Computed values

Mo$_4$S$_3$Se$_4$Te [Pm, No. 6]
functional: GFN1-xTB (tight binding)
remark: doubtful: it relaxed to a cell whose proportions differ from the given one's by over 8%
mean atomic volume: 19.1 Å³ per atom